Simulation summary

InGaZnO₄ (amorphous, low density, 5.53 g/cm³), In atom (bonded to 5 O; 3.90 Å from the defect) at an O vacancy (charge +2; the missing O was bonded to 2 In, 1 Ga and 1 Zn; nearest metals Ga at 2.0 Å, Zn at 2.0 Å, In at 2.2 Å, In at 2.7 Å and In at 2.8 Å) / LAK on r2SCAN geometries (remark: such values missed their lab check, which had only other elements; a learned potential made the glass) / ¹¹⁵In quadrupolar coupling constant C_Q: 271 MHz